Calculated properties

Crystal & Case & Method & Remark & Result \\
\hline
a-InGaZnO4 cooled at a rate of 3 × 10¹² K/s & Ga atom (bonded to 4 O; to 5 O without the defect; 2.31 Å from the defect) at interstitial H (charge -1; as a hydroxyl; nearest metals Ga at 2.3 Å, Zn at 2.5 Å, Zn at 2.6 Å, In at 3.0 Å and Zn at 3.1 Å) & LAK on r2SCAN geometries & such values missed their lab check; a learned potential made the glass; it may ionize in a larger cell; metals trap two of the electrons, and in HSE06 such forms are almost never as stable as charge +1 & quadrupole coupling C_Q of ⁷¹Ga 4.2 MHz \\
amorphous indium gallium zinc oxide with an atomic ratio of In:Ga:Zn = 2:2:1 & Ga atom (bonded to 5 O at 1.89 to 1.97 Å), no defects, quench #2 & r2SCAN & such values missed their lab check; a learned potential made the glass & quadrupole coupling C_Q of ⁷¹Ga -14.7 MHz; field-gradient asymmetry η 0.67 \\
amorphous In-Ga-Zn oxide (In:Ga:Zn = 1:2:1) & Ga atom (bonded to 5 O at 1.87 to 2.17 Å), defect-free, quenched sample 1 & r2SCAN with semicore states & such values missed their lab check; a learned potential made the glass & quadrupole coupling C_Q of ⁷¹Ga 6.9 MHz \\
amorphous Ga2O3 & Ga atom (bonded to 5 O; 3.67 Å from the defect) at an O vacancy (charge 0; the missing O was bonded to 3 Ga; nearest metals Ga at 1.6 Å, Ga at 1.6 Å, Ga at 1.9 Å, Ga at 3.4 Å and Ga at 3.5 Å) & LAK on r2SCAN geometries & such values missed their lab check; a learned potential made the glass & quadrupole coupling C_Q of ⁷¹Ga -15.2 MHz \\